DFT results

According to ωB97M-V/SMD//B3LYP-D4, the reaction of HF with Al(OH)2(H2O)–NHAl(OH)2(H2O) (model compound for AlN) that cleaves the Al–N linkage in aqueous solution (microsolvated by 3 extra waters, 1 mol/L etchant, metal binds the entering ligand first) (remark: this method missed its lab check; includes the metal's uptake of water; the metal may hold too few waters; forms with a further bridge, which can be much lower, were left out) has an electronic energy of the entrance-channel complex relative to the separated-reactant asymptote of -91.2 kJ/mol, an electronic energy of the first transition state (Al–F bond formation with hydrogen transfer) with respect to the isolated reactants of -56.7 kJ/mol, a ΔE_elec (separated reactants → INT, bond intact, new metal-bound group other than H2O) of -115.0 kJ/mol, an electronic energy of the second transition state (Al–N bond breaking) with respect to the isolated reactants of -66.9 kJ/mol and an Eel(product complex) − Eel(separated reactants) of -150.9 kJ/mol.
According to ωB97M-V//ωB97X-D3(BJ), the gas-phase dissociative electron attachment e⁻ + NFBr2 → NFBr + Br⁻ (remark: not checked against measurements) has a thermochemical reaction threshold ΔE(0 K) of -2.16 eV.
According to DFT (r2SCAN), an O atom (bonded to 3 In and 1 Ga; 3.11 Å from the defect) at an O vacancy holding one H (charge +1; as H on metal; the missing O was bonded to 2 In and 1 Ga; nearest metals In at 2.0 Å, Ga at 2.0 Å, In at 2.1 Å, Ga at 3.0 Å and In at 3.5 Å) in low-density amorphous structure of InGaZnO4 at 5.24 grams per cubic centimetre (remark: not checked against measurements; a learned potential made the glass; without the cell's charged background, about 0.2 eV higher per unit of positive charge; with the core hole its sign may differ) has an initial-state contribution to the O 1s binding energy shift from the average over O atoms in the defect-free film of 0.33 eV and an initial-state contribution to the O 1s binding energy shift, referenced to the same atom with no defect present of 0.02 eV.
According to DFT (r2SCAN), an α-In2Se3-type monolayer of Ga2S3 (at -1% biaxial strain, relaxed from a polar start, fourfold metal below and sixfold above) (remark: not checked against measurements) has a unit cell length a of 3.572 Å, a height difference h between the uppermost and lowermost atomic planes of 5.94 Å, a height of the middle anion above the metals' mean of 0.319 Å, a vertical electric polarisation P_2D (upwards taken as positive) of -14.23 pC/m, an electric potential of the vacuum above relative to the vacuum below of -1.607 V and a mean in-plane 2D stress (positive if tensile) of -1.66 N/m.